DFT results

Formula, Symmetry, Method, Remark, Result
monoclinic Cu₂HfS₃, #11, r2SCAN + SOC, "The undoped crystal's own electrons and holes change the coefficient by 10 μV/K or more up to 10¹⁸ per cm³ at 600 K and up to 10¹⁹ at 900 K, and the second set's often at heavier doping and lower temperature too. Those values hang on the gap, and on giving electrons and holes the same relaxation time. r2SCAN usually makes a gap too narrow. HSE06 gives these bands a gap of 1.40 eV", "relaxation-time-normalized electrical conductivity of the undoped crystal along its most conductive axis at 600 K 0.020 ×10¹⁸ per Ω m s; relaxation-time-normalized electrical conductivity of the undoped crystal along its most conductive axis at 900 K 0.33 ×10¹⁸ per Ω m s; σ_2/τ (undoped, 600 K) 0.0045 ×10¹⁸ per Ω m s; σ_2/τ (undoped, 900 K) 0.063 ×10¹⁸ per Ω m s; smallest principal value of intrinsic σ/τ at 600 K 0.0019 ×10¹⁸ per Ω m s; smallest principal value of intrinsic σ/τ at 900 K 0.035 ×10¹⁸ per Ω m s"
monoclinic indium antimonate, #14, r2SCAN + SOC, -, ratio of electrical conductivity to relaxation time at 900 K without doping 0.00019 ×10¹⁸ per Ω m s
tetragonal Hf₂TiPt₄Sb₄, #121, r2SCAN + SOC, "The undoped crystal's own electrons and holes change the coefficient by 10 μV/K or more up to 10¹⁸ per cm³ at 900 K, and the second set's often at heavier doping and lower temperature too. Those values hang on the gap, and on giving electrons and holes the same relaxation time. HSE06 gives these bands a gap of 1.19 eV", undoped conductivity σ along lattice vector a divided by scattering time τ at 600 K 0.00097 ×10¹⁸ per Ω m s; undoped conductivity σ along lattice vector a divided by scattering time τ at 900 K 0.038 ×10¹⁸ per Ω m s; intrinsic c-axis conductivity normalised by the relaxation time τ at 600 K 0.00032 ×10¹⁸ per Ω m s; intrinsic c-axis conductivity normalised by the relaxation time τ at 900 K 0.014 ×10¹⁸ per Ω m s
zinc-blende ZnPo, -, r2SCAN + SOC, "The undoped crystal's own electrons and holes change the coefficient by 10 μV/K or more up to 10¹⁹ per cm³ at 300 K, up to 10¹⁹ at 600 K and up to 10²⁰ at 900 K, and the second set's often at heavier doping and lower temperature too. Those values, of which some even have their sign reversed, hang on the gap, and on giving electrons and holes the same relaxation time. r2SCAN can close a real gap. HSE06 gives these bands no gap", ratio of electrical conductivity to relaxation time at 300 K without doping 0.54 ×10¹⁸ per Ω m s; ratio of electrical conductivity to relaxation time at 600 K without doping 1.4 ×10¹⁸ per Ω m s; ratio of electrical conductivity to relaxation time at 900 K without doping 2.6 ×10¹⁸ per Ω m s